Q: What does DFT (PBEsol) give for a platinum-on-magnesium substitution (site 1 of 2) in beta-magnesium molybdate (sublattice concentration 1/8)?
A: The total spin moment m_s of the cell is 2 μ_B and the largest on-site spin moment is 1.072 μ_B.

Q: What does hybrid DFT (HSE06) give for a neutral P vacancy (site 6 of 7) in Ta3Nb2Mo2P7 [P3m1] (42-atom cell)?
A: The density of states within about 0.4 eV of the Fermi energy is 0.354 states/eV per atom.

Q: What does hybrid DFT (HSE06) give for monoclinic Y2OsNiSi4 [Pm, No. 6]?
A: The mean atomic volume is 17.0 Å³ per atom.

Q: What does r²SCAN+D3(BJ) give for the (11-20) face of hexagonal Ca2Zn2SiGe [P-6m2, No. 187] (4.2 Å thick) (remark: doubtful: the gap is so narrow that the bands may be crossed or inverted)?
A: The computed bandgap is 0.09 eV.

Task: estimate the DFT (PBEsol) result for cubic Ba4As2Se [Fd-3m, No. 227].
Answer: electron effective mass m* 0.39 m₀

Task: estimate the DFT (PBEsol) result for monoclinic Ga3AlN2As2 [Cm, No. 8].
Answer: formation energy -0.23 eV per atom

Q: What does DFT (LDA) give for HfS2 [R-3m]?
A: The reciprocal of the direction-averaged inverse hole effective mass is 0.352 m₀.

Q: What does optPBE-vdW give for the (110) surface of La5Au [P4/mmm] (10.5 Å film)?
A: The vacuum work function is 3.11 eV.

Q: What does HSE12s give for a thin (100)-oriented layer of Co3Si (about 8 Å thick, with rhodium in place of the outermost cobalt)?
A: The density of states within about 0.2 eV of the Fermi energy is 0.234 states/eV per atom, the spin polarization near the Fermi level is 38.69 % and the largest on-site spin moment is 2.229 μ_B.

Q: What does DFT (r2SCAN) give for Ba substituting for Rb in Rb2PdH4 [I4/mmm] (1 in 8) (remark: doubtful)?
A: The total spin moment m_s of the cell is 0.114 μ_B and the largest on-site spin moment is 0.006 μ_B.

Task: estimate the SevenNet-0 (machine-learned potential) result for a neutral iron-on-titanium antisite defect in cubic TiNbFe4 [F-43m, No. 216] (24-atom supercell, referenced to the pure elements).
Answer: formation energy E_f 1.21 eV

Task: estimate the DFT (PBEsol) result for the (11-20) face of rhombohedral In4P3As [R3m, No. 160] (6.3 Å thick).
Answer: E_vac − E_CBM 4.64 eV

Task: estimate the DFT (r2SCAN) result for monoclinic W7Mo5 [C2/m, No. 12].
Answer: density of states within about 0.4 eV of the Fermi energy 0.495 states/eV per atom

Q: What does r²SCAN+D3(BJ) give for an iodine-on-selenium substitution (site 4 of 7) in trigonal Hf3Ta2S3Se7 [P3m1, No. 156] (sublattice concentration 1/21)?
A: The density of states within about 0.4 eV of the Fermi energy is 0.353 states/eV per atom.

Task: estimate the hybrid DFT (HSE06) result for N substituting for Se in Cu2CdSiSe4 [I-42m] (1 in 16) (remark: doubtful: it includes the strain energy of another functional's geometry).
Answer: energy of substitution 2.42 eV

Task: estimate the vdW-DF result for Bi substituting for P in chalcopyrite CdGeP2 [I-42d] (1 in 16) (remark: doubtful: it includes the strain energy of another functional's geometry).
Answer: energy of substitution 1.07 eV

Q: What does HSE03 give for the (010) face of orthorhombic Rh2Ni [Pmmn, No. 59] (9.2 Å thick)?
A: The density of states within about 0.2 eV of the Fermi energy is 0.586 states/eV per atom, the spin polarization near the Fermi level is -47.30 % and the largest on-site spin moment is 1.393 μ_B.

Q: What does DFT (LDA) give for the (11-20) surface of InGa2AlO6 [R-3] (7.8 Å film)?
A: The E_vac − E_CBM is 5.53 eV.

Q: What does DFT (PBEsol) give for monoclinic Co2Ni3Al2 [C2/m, No. 12]?
A: The total magnetic moment per atom is 0.44 μ_B/atom.

Q: What does DFT (PBEsol) give for a strontium-on-indium substitution (site 2 of 2) in bixbyite indium sesquioxide [Ia-3, No. 206] (sublattice concentration 1/16)?
A: The unit-cell edge length a is 10.23 Å, the mean dopant-site bond length (CN = 6) is 2.408 Å and the relative change in mean atomic volume is 2.021 %.

Q: What does DFT (r2SCAN) give for iron at a substitutional site (site 1 of 2) in monoclinic copper [C2/m, No. 12] (sublattice concentration 1/27)?
A: The energy of substitution is 0.76 eV.

Task: estimate the r²SCAN+SOC result for the (101) face of tetragonal V2Ir3Zn [P4/mmm, No. 123] (10.7 Å thick).
Answer: density of states within about 0.2 eV of the Fermi energy 0.752 states/eV per atom

Task: estimate the HISS result for the (110) surface of Sr3BeN2O [P4/mmm] (13.2 Å film).
Answer: valence band maximum below the vacuum level 3.54 eV

Task: estimate the DFT (r2SCAN) result for LiPF6 [Fm-3m].
Answer: computed bandgap 8.86 eV

Task: estimate the DFT (LDA) result for Pb substituting for Si in BaCuSi2P3 [P21/m] (1 in 8) (remark: doubtful: it includes the strain energy of another functional's geometry).
Answer: energy of substitution 1.85 eV

Task: estimate the DFT (r2SCAN) result for the (100) surface of RhAg2Zn5 [I4/mmm] (7.8 Å film).
Answer: mean nearest-neighbor separation 2.604 Å, film thickness (nucleus to nucleus) 6.124 Å and minimum distance between any two atoms 2.506 Å

Q: What does DFT (r2SCAN) give for orthorhombic Na2LiLu3Rh3Sb3 [Imm2, No. 44]?
A: The S-wave velocity of the polycrystalline material is 2.296 km/s and the elastic-constant Debye temperature T_D is 288.6 K.

Q: What does HSEsol give for a zinc-on-gallium substitution in orthorhombic YCu4Ga [Cmmm, No. 65] (sublattice concentration 1/6)?
A: The density of states within about 0.4 eV of the Fermi energy is 0.378 states/eV per atom.

Task: estimate the DFT (r2SCAN) result for orthorhombic SrScAgTe2Se [Cmc2_1, No. 36].
Answer: reciprocal of the direction-averaged inverse hole effective mass 0.356 m₀, median optical excitation energy 4.070 eV and mixing enthalpy with respect to Cmcm SrScAgTe3 and Cmcm SrScAgSe3 13.01 meV/atom

Q: What does DFT (r2SCAN) give for the (110) face of tetragonal MnPd3Ga2 [P4/mmm, No. 123] (8.9 Å thick)?
A: The computed bandgap is 0.00 eV.

Q: What does LAK give for a neutral selenium-on-tin antisite defect (next to 4 S and 2 Se) in a sheet of Sn3S2Se4 (periodic cell with 27 atoms)?
A: The valence band maximum below the vacuum level is 6.40 eV.

Task: estimate the hybrid DFT (HSE06) result for a neutral vacant silicon site (8-fold site) in tetragonal NbNiSi2 [P4/nmm, No. 129] (32-atom supercell, referenced to the pure elements) (remark: doubtful: it includes the strain energy of another functional's geometry).
Answer: formation energy E_f 2.64 eV